Computed values

Pd$_8$Al$_2$Sb (space group No. 12) | r2SCAN | length of lattice vector a 14.15 Å | lattice constant b 4.073 Å | unit-cell parameter c 6.187 Å | mass density 10.10 g/cm³ | average nearest-neighbor distance ⟨d$_{NN}$⟩ 2.513 Å | β angle of the conventional unit cell 108.7 degrees
Cu8GaGe2 (space group Immm) | PBEsol | D(E) averaged from about 0.4 eV below to about 0.4 eV above E$_F$ 0.273 states/eV per atom
Ta3Al (space group Cmcm), (001) surface, 9.3 Å film | PBEsol | surface energy 2.4 J/m2
CsCl-type ruthenium monosilicide (space group No. 221), substitutional Pt on the Si site ($\mathrm{Pt_{Si}}$), site fraction 1/16 | r2SCAN+rVV10 | D(E) averaged from about 0.4 eV below to about 0.4 eV above E$_F$ 0.233 states/eV per atom
Y4Si3Ge3 (space group Cm) | vdW-DF-cx | D(E) averaged from about 0.4 eV below to about 0.4 eV above E$_F$ 0.357 states/eV per atom
SnBiSe3 (space group P21/m), (010) surface, 4.0 Å film | HSE06 | theoretical lowest direct bandgap 0.273 eV
Fe6AlGe (space group P-6m2), neutral Al-on-Fe antisite (site 2 of 2), 24-atom cell | vdW-DF-cx | D(E) averaged from about 0.4 eV below to about 0.4 eV above E$_F$ 0.823 states/eV per atom | spin polarization near the Fermi level -31.62 % | total spin magnetic moment of the cell 35.53 μ_B | largest atomic spin magnetic moment 2.211 μ_B
(101) BaMn$_2$Ge$_2$ surface (space group No. 139), t$_{film}$ = 3.8 Å | PBEsol | theoretical VBM–CBM gap 0.0 eV
Ba4NiSbO8 (space group Cmmm), neutral O vacancy (next to 1 Sb), 28-atom cell | r2SCAN | total spin magnetic moment of the cell 1.998 μ_B | largest atomic spin magnetic moment 1.254 μ_B
ZrBi (space group No. 129), neutral Bi self-interstitial ($\mathrm{Bi_{i}}$), 32-atom simulation cell, Zr-rich chemical potentials | r2SCAN (remark: doubtful: it includes the strain energy of another functional's geometry) | formation energy E$_f$ 6.9 eV
ordered K$_{0.5}$Na$_{0.5}$BiTi$_2$O$_6$ (space group No. 38), substitutional Ge on the Bi site ($\mathrm{Ge_{Bi}}$) (site 2 of 2), site fraction 1/4 | PBEsol | theoretical gap between the highest occupied and lowest unoccupied levels 0.446 eV
CuFeBr3I (space group P1), S substituting for Br (site 2 of 3), 1 in 12 | PBEsol | theoretical gap between the highest occupied and lowest unoccupied levels 0.000 eV